Computed values

With PET-MAD, anharmonic (SCPH), on a structure that the potential relaxed and DFT didn't, we obtain for NaCd2SbTe (space group P3m1) (temperature: 600) a lowest static frequency in the superlattice at 600 K by SCPH in a learned potential of 13 cm⁻¹, a static frequency of the softest mode that doubles the cell at 600 K by SCPH in a learned potential of 21 cm⁻¹, a static frequency of the lowest optical mode at Γ at 600 K by SCPH in a learned potential of 36 cm⁻¹, a static frequency of the lowest optical mode at Γ, if it's polar, at 600 K by SCPH in a learned potential of 36 cm⁻¹, an anharmonicity σ at 600 K by SCPH in a learned potential of 0.46 and a volume at 600 K by SCPH in a learned potential of 31.57 Å³ per atom.

With PET-OMat, anharmonic (SCPH), on a structure that the potential relaxed and DFT didn't, we obtain for TlCuSb2Te4 (space group R3m) (temperature: 600) a lowest static frequency in the superlattice at 600 K by SCPH in a learned potential of 9 cm⁻¹, a static frequency of the softest mode that doubles the cell at 600 K by SCPH in a learned potential of 9 cm⁻¹, a static frequency of the lowest optical mode at Γ at 600 K by SCPH in a learned potential of 14 cm⁻¹, a static frequency of the lowest optical mode at Γ, if it's polar, at 600 K by SCPH in a learned potential of 14 cm⁻¹, an anharmonicity σ, with zero-point motion, at 600 K by SCPH in a learned potential of 0.51 and a volume at 600 K by SCPH in a learned potential of 33.33 Å³ per atom.

Calculations on TlAgSb₂Te₄ (space group R3m, #160) (temperature: 600) with PET-MAD, anharmonic (SCPH), on a structure that the potential relaxed and DFT didn't yield a lowest static frequency in the superlattice at 600 K by SCPH in a learned potential of -5 cm⁻¹, a static frequency of the softest mode that doubles the cell at 600 K by SCPH in a learned potential of -5 cm⁻¹, a static frequency of the lowest optical mode at Γ at 600 K by SCPH in a learned potential of 10 cm⁻¹, a static frequency of the lowest optical mode at Γ, if it's polar, at 600 K by SCPH in a learned potential of 10 cm⁻¹, an anharmonicity σ, with zero-point motion, at 600 K by SCPH in a learned potential of 0.50 and a volume at 600 K by SCPH in a learned potential of 34.41 Å³ per atom.

Calculations on Cs2SnSb2 (space group Ibam) (temperature: 600) with PET-MAD, anharmonic (SCPH), on a structure that the potential relaxed and DFT didn't yield a lowest static frequency in the superlattice at 600 K by SCPH in a learned potential of 5 cm⁻¹, a static frequency of the softest mode that doubles the cell at 600 K by SCPH in a learned potential of 8 cm⁻¹, a static frequency of the lowest optical mode at Γ at 600 K by SCPH in a learned potential of 34 cm⁻¹, an anharmonicity σ at 600 K by SCPH in a learned potential of 0.35, a volume at 600 K by SCPH in a learned potential of 49.97 Å³ per atom and a vibrational free energy at 600 K by SCPH in a learned potential of -285.9 meV per atom.

Calculations on Pb4CdTe5 (space group I4/m) (temperature: 600) with PET-OMat, anharmonic (SCPH), on a structure that the potential relaxed and DFT didn't yield a lowest static frequency in the superlattice at 600 K by SCPH in a learned potential of -24 cm⁻¹, a static frequency of the softest mode that doubles the cell at 600 K by SCPH in a learned potential of -24 cm⁻¹, a static frequency of the lowest optical mode at Γ at 600 K by SCPH in a learned potential of -24 cm⁻¹, a static frequency of the lowest optical mode at Γ, if it's polar, at 600 K by SCPH in a learned potential of -24 cm⁻¹, an anharmonicity σ at 600 K by SCPH in a learned potential of 0.59 and a volume at 600 K by SCPH in a learned potential of 35.53 Å³ per atom.

Calculations on MgAgSb (space group I-4c2, #120) (temperature: 600) with PET-OMAD, anharmonic (SCPH), on a structure that the potential relaxed and DFT didn't yield a lowest static frequency in the superlattice at 600 K by SCPH in a learned potential of 11 cm⁻¹, a static frequency of the softest mode that doubles the cell at 600 K by SCPH in a learned potential of 24 cm⁻¹, a static frequency of the lowest optical mode at Γ at 600 K by SCPH in a learned potential of 11 cm⁻¹, an anharmonicity σ, with zero-point motion, at 600 K by SCPH in a learned potential of 0.45, a volume at 600 K by SCPH in a learned potential of 22.69 Å³ per atom and a vibrational free energy at 600 K by SCPH in a learned potential of -206.4 meV per atom.

With PET-OMat, anharmonic (SCPH), on a structure that the potential relaxed and DFT didn't, we obtain for Rb2Ba2SnSe (space group R-3m) (temperature: 600) a lowest static frequency in the superlattice at 600 K by SCPH in a learned potential of 20 cm⁻¹, a static frequency of the softest mode that doubles the cell at 600 K by SCPH in a learned potential of 24 cm⁻¹, a static frequency of the lowest optical mode at Γ at 600 K by SCPH in a learned potential of 40 cm⁻¹, a static frequency of the lowest optical mode at Γ, if it's polar, at 600 K by SCPH in a learned potential of 40 cm⁻¹, an anharmonicity σ, with zero-point motion, at 600 K by SCPH in a learned potential of 0.44 and a volume at 600 K by SCPH in a learned potential of 49.34 Å³ per atom.

Calculations on Na2Ag3Sb5Te10 (space group C2/m) (temperature: 600) with PET-OMAD, anharmonic (SCPH), on a structure that the potential relaxed and DFT didn't yield a lowest static frequency in the superlattice at 600 K by SCPH in a learned potential of 18 cm⁻¹, a static frequency of the softest mode that doubles the cell at 600 K by SCPH in a learned potential of 18 cm⁻¹, a static frequency of the lowest optical mode at Γ at 600 K by SCPH in a learned potential of 25 cm⁻¹, an anharmonicity σ, with zero-point motion, at 600 K by SCPH in a learned potential of 0.50, a volume at 600 K by SCPH in a learned potential of 29.45 Å³ per atom and a vibrational free energy at 600 K by SCPH in a learned potential of -253.4 meV per atom.